Computed values

Calculations on a Zn atom (bonded to 4 O; 3.09 Å from the defect) at interstitial H (charge -1; as H on metal; nearest metals Zn at 1.6 Å, Zn at 1.7 Å, Zn at 2.9 Å, Zn at 3.1 Å and In at 3.3 Å) in low-density amorphous InGaZnO4 (5.53 g/cm³) with HSE06 on r2SCAN geometries (remark: such values missed their lab check; a learned potential made the glass; usually not the lowest form at this charge) yield a ⁶⁷Zn quadrupolar coupling constant C_Q of 22.6 MHz.